Crystal	System	Method	Remark	Baseline mean ICOHP per surviving Ga–N back bond, prior to modification, surface Ga that goes on to bond 1 added Br [eV]	Bond-averaged ICOHP for intact back bonds from surface Ga with 1 added Br to neighboring N, after modification [eV]
HBr/GaN(10-10) (2.0 molecules nm⁻² adsorbed on the clean surface)	in-plane supercell area: 0.99 nm2	r²SCAN+rVV10	from a provisional projection	-6.69	-5.54